Formula & Space group & Case & Functional & Remark & Result \\
\hline
Sr2MnS3 & Pnma & at 300 K & r2SCAN meta-GGA & - & frequency at which the normalised accumulated lattice thermal conductivity for 100 nm crystallites reaches 50% 61 cm^-1; frequency at which the normalised accumulated lattice thermal conductivity for 100 nm crystallites reaches 90% 133 cm^-1 \\
rhombohedral F$_{9}$Ni$_{2}$Ra$_{2}$Rb & R3m, rhombohedral & - & r2SCAN+U & - & single-axis rms displacement u$_{rms}$ (Rb, 0 K) 0.048 Å; single-axis rms displacement u$_{rms}$ (Ra, 0 K) 0.033 Å; single-axis rms displacement u$_{rms}$ (Ni, 0 K) 0.041 Å; single-axis rms displacement u$_{rms}$ (F, 0 K) 0.066 Å \\
rhombohedral BrCsF$_{6}$ & R-3, rhombohedral & electron carriers & HSE06+SOC & The electrons are so heavy that they may hop rather than move in bands, which the calculation assumes & peak relaxation-time-normalized power factor at room temperature 8.9 ×10¹⁰ W/(m K² s); peak relaxation-time-normalized power factor at 600 K 6.4 ×10¹⁰ W/(m K² s); peak relaxation-time-normalized power factor at 900 K 4.8 ×10¹⁰ W/(m K² s) \\
delta′-NTi$_{2}$ & - & - & r2SCAN meta-GGA & - & plasma energy ħω_p 3.1 eV; rms Fermi velocity 0.33 ×10⁶ m/s; ħω_ln 26 meV; root-mean-square phonon energy ħω_2 weighted by electron–phonon coupling 37 meV; electron-phonon coupling constant λ times mean square phonon energy 460 meV²; median phonon energy weighted by α²F(ω)/ω 26 meV \\
monoclinic ordered In$_{1.75}$Ga$_{0.25}$O$_{3}$ & C2/c, monoclinic & - & r2SCAN meta-GGA & - & dimensionless Fröhlich coupling strength for electrons 0.903; stabilisation energy of the electron polaron 64 meV; polaron effective mass m*$_{p}$ (electron) 0.24 m₀; average LO phonon energy 70 meV \\
orthorhombic GaS$_{6}$Y$_{3}$ & Cmc2$_{1}$, orthorhombic & - & r2SCAN meta-GGA & signs depend on the cell's orientation & electronic contribution to the electro-optic coefficient r33 1.07 pm/V; electronic contribution to the electro-optic coefficient r23 -0.87 pm/V; electronic contribution to the electro-optic coefficient r42 -0.83 pm/V; electronic contribution to the electro-optic coefficient r13 -0.69 pm/V; electronic contribution to the electro-optic coefficient r51 -0.68 pm/V \\
NbGe2 & P6222 & - & r2SCAN meta-GGA & - & plasma energy ħω_p 3.5 eV; rms Fermi velocity 0.36 ×10⁶ m/s; ħω_ln 20 meV; root-mean-square phonon energy ħω_2 weighted by electron–phonon coupling 22 meV; electron-phonon coupling constant λ times mean square phonon energy 320 meV²; median phonon energy weighted by α²F(ω)/ω 21 meV \\
tetragonal Au$_{2}$KO$_{4}$ & I4$_{1}$/a, tetragonal & - & r2SCAN meta-GGA & - & vib. free energy (50 K) 58 meV atom⁻¹; vib. free energy (100 K) 55 meV atom⁻¹; vib. free energy (200 K) 41 meV atom⁻¹; vib. free energy (298 K) 20 meV atom⁻¹; vib. free energy (600 K) -84 meV atom⁻¹; vib. free energy (1000 K) -278 meV atom⁻¹ \\
Al$_{2}$Ca$_{3}$Ge$_{3}$O$_{12}$ garnet & - & - & r2SCAN meta-GGA & - & max. phonon frequency 845 cm^-1; arithmetic mean of the phonon frequencies 413 cm^-1; θ$_{D}$ (from mean phonon frequency) 792 K; maximum phonon gap 80 cm^-1; zero-point vibrational energy (ZPVE) 76.8 meV atom⁻¹; constant-volume specific heat (Cv, 298 K) 0.611 J/g·K \\
cubic NiRh$_{2}$S$_{4}$ & Fd-3m, cubic & - & r2SCAN meta-GGA & - & cell volume per atom 16.2 Å³ per atom \\
PdSiS3 & C2/m & - & r2SCAN and r2SCAN+rVV10 & - & optical permittivity ε$_{opt}$ 6.56; ionic part of the relative permittivity 0.96; optical index n 2.56; n$_{max}$ − n$_{min}$ 0.771; sub-gap reflectivity R 0.192; electronic polarizability 16.1 Å³ per formula unit \\
monoclinic AsBiN & Cm, monoclinic & - & r2SCAN+rVV10 & without LO-TO splitting & top zone-centre optical mode 2385 cm^-1 \\